[r²SCAN+rVV10] free-standing (001) slab of antipolar orthorhombic (Pbca) Hf0.5Zr0.5O2 with 6 cation layers, indices defined for lattice constants 10.0, 5.2, 5.1 Å, hafnium and zirconium occupying alternate planes, double-sided adsorption with 2 HF per side in a 53 Å² cell (remark: not checked against measurements): surface energy (mean of both faces, relative to the crystal and free HF at 0 K) = 0.31 J/m^2, relative energy ΔE taking the bulk m-phase (P21/c) and isolated HF at 0 K as zero = 106.4 meV per cation, bulk energy of the parent phase with respect to monoclinic P21/c bulk = 22.0 meV per cation
[HSE06 on r²SCAN+rVV10 geometries] a free-standing (112) film of 8 cation layers cut from tetragonal (P42/nmc) ZrO2, indexed on a 3.6 × 3.6 × 5.2 Å cell, with 1 × (O replaced by NH) on each face per 37 Å² cell (remark: not checked against measurements): surface energy (mean of both faces, relative to the crystal and free NH3 and H2O at 0 K) = 1.91 J/m^2, excess energy over the bulk monoclinic (P21/c) polymorph and free NH3 and H2O molecules at 0 K = 647.1 meV per cation
[LDA on r²SCAN+rVV10 geometries] a free-standing (111) film of 6 cation layers cut from polar orthorhombic (Pca21) HfO2, polar axis c, with 1 × (OH⁻ added on the positive face and H⁺ added on the negative face) per 45 Å² cell (remark: not checked against measurements): surface energy (mean of both faces, relative to the crystal and free H2O at 0 K) = 1.17 J/m^2, relative energy ΔE taking the bulk m-phase (P21/c) and isolated H2O at 0 K as zero = 322.3 meV per cation, bulk energy of the parent phase with respect to monoclinic P21/c bulk = 48.6 meV per cation, reaction energy relative to the bare film per pair of charges added to the surfaces, with uptake of H2O (negative if favorable) = -3.014 eV